Computed values

| crystal | symmetry | functional | remark | formation enthalpy [eV per atom] | measured |
|---|---|---|---|---|---|
| monoclinic copper(II) molybdate (CuMoO4) | C2/c | vdW-DF | doubtful: it includes the strain energy of another functional's geometry | -1.66 | CuMoO4 (P-1): formation enthalpy -226.6 kcal/mol |
| SrSmNi2O5 | Pmma | PBE+U | - | -2.29 | - |
| monoclinic RuIrNi3Al5 | Cm | GGA-PBEsol | - | -0.56 | - |
| monoclinic ordered In0.625Ga0.375As | C2/m | r2SCAN meta-GGA | - | -0.10 | - |